DFT results

m-ZrO₂, S_O defect, charge +1, spin 1/2, on the O site with 3 Zr at a mean 2.09 Å, about C1 symmetry, nucleus: Zr with 6 O at 2.07 to 2.20 Å and 1 S at 2.47 Å, 2.47 Å from the atom with the most spin
functional: r2SCAN on HSE06 geometries
remark: this charge is never the stable one; the isotropic part is numerically unsure by about 3 MHz; the isotropic part lacks core polarization; in a test radical the isotropic part was over 25% off the all-electron value
a_iso(⁹¹Zr): 10.3 MHz